| Compound | Case | Theory | Remark | Lower bound of log10 of the TiN(100)-to-SiO2 uptake-rate ratio at 250 °C | Lower bound of log10 of the TiN(100)-to-SiO2 uptake-rate ratio at 350 °C | Upper bound of the log10 uptake-rate ratio of TiN(100) to SiO2 at 250 °C | Upper bound of the log10 uptake-rate ratio of TiN(100) to SiO2 at 350 °C |
|---|---|---|---|---|---|---|---|
| bare TiN(100) surface versus an amorphous SiO2 surface with 4.1 OH per nm² | initial uptake of (2,4-dimethylpentadienyl)(ethylcyclopentadienyl)ruthenium after the inhibitor trimethoxy(propyl)silane (100 Pa; a layer with a one-molecule gap in each cell wherever it stays), precursor gas at 10 Pa | transition-state theory on optB88-vdW//r2SCAN+rVV10 (no better than guessing on published processes) | r2SCAN+rVV10 missed its lab check on sticking probabilities; first steps on ideal surfaces, not a film's selectivity; one patch of a glass that a learned potential made; the limits are for a further step that takes 1 s or no time; the slab has a lower form; this approach missed its lab check on selectivity; uptake on SiO2 is rough; uptake on TiN(100) may be too high | 3.6 | 0.0 | 5.4 | 3.5 |